Simulation summary

## short-circuited thin-film capacitor of (001)-oriented P4mm KNbO3 contacted by the NbO2 planes of two SrNbO3(001) electrodes, 17 cation planes thick, ending in KO, cubic perovskite SrNbO3 strained to fit the film, started as one domain, polarity named as it started, planes counted from the interface that the polarization points away from
r²SCAN+rVV10 results
remark: not checked against measurements; the film split into two opposed domains, so its polarization and field are only means
N(EF) in cation plane 13: 0.0087 per eV per cation
N(EF) in cation plane 14: 0.54 per eV per cation
N(EF) in cation plane 15: 0.0066 per eV per cation
N(EF) in cation plane 16: 0.51 per eV per cation
N(EF) in cation plane 17: 0.0037 per eV per cation

## shorted capacitor of tetragonal (P4mm) BaTiO3 (001) on SrO-ended SrRuO3(001) and under TiN(001), 17 cation planes thick, ending in TiO2, cubic perovskite SrRuO3 and rock-salt TiN strained to fit the film, abrupt single-domain model, polarized away from the top interface, reached by spontaneous reversal from the opposite polarity, planes counted from the interface that the polarization points away from
r²SCAN+rVV10 results
remark: not checked against measurements; the top electrode is strained by up to 6.1%
N(EF) in cation plane 13: 0.0022 per eV per cation
N(EF) in cation plane 14: 4.3e-05 per eV per cation
N(EF) in cation plane 15: 0.0041 per eV per cation
N(EF) in cation plane 16: 0.0015 per eV per cation
N(EF) in cation plane 17: 0.074 per eV per cation

## TiC(001)/P4mm-PbZr0.5Ti0.5O3(001)/TiC(001) capacitor under short-circuit boundary conditions, 16 cation planes thick, ending in (Zr,Ti)O2 below and PbO above, ordered alloy, rock-salt TiC strained to fit the film, abrupt single-domain model, polarized toward the top interface, planes counted from the interface that the polarization points away from
r²SCAN+rVV10 results
remark: not checked against measurements; the electrode is strained by up to 7.7%
N(EF) in cation plane 13: 0.043 per eV per cation
N(EF) in cation plane 14: 0.019 per eV per cation
N(EF) in cation plane 15: 0.18 per eV per cation
N(EF) in cation plane 16: 0.29 per eV per cation

## NiAl(001)/KNbO3(001)/NiAl(001) capacitor (P4mm film, Ni-terminated electrodes) under short-circuit boundary conditions, thickness 16 cation planes, NbO2 at the lower interface and KO at the upper, CsCl-type NiAl electrodes at the film's in-plane lattice constant, abrupt interfaces, one domain, P↑ pointing at the top interface, planes counted from the bottom, the interface P points away from
r²SCAN+rVV10 results
remark: not checked against measurements
N(EF) in cation plane 13: 0.029 per eV per cation
N(EF) in cation plane 14: 0.0014 per eV per cation
N(EF) in cation plane 15: 0.18 per eV per cation
N(EF) in cation plane 16: 0.027 per eV per cation